{"compound": "reaction Mo(CH2CHCH2)Cp(CO)2* → Mo(cyclo[CCHCHCHCH])(CH2CHCH2)(CO)2* + H* on Mo(110) precovered with 1.7 CH2CHCH2 per nm²", "system": "1.75 nm² cell", "method": "optB88-vdW//rev-vdW-DF2", "remark": "the same calculation in rev-vdW-DF2 missed its lab check on clean surfaces' barriers", "apparent activation barrier, referenced to the gas-phase reactant [eV]": -3.31, "coverage-induced shift of the transition-state energy from its clean-surface value, both relative to the gas phase [eV]": 0.50}